First-principles data

With PBEsol, we obtain for a neutral Zn vacancy in ZrCu4Zn (F-43m) (24-atom cell) a DOS near EF (about ±0.4 eV) of 0.480 states/eV per atom.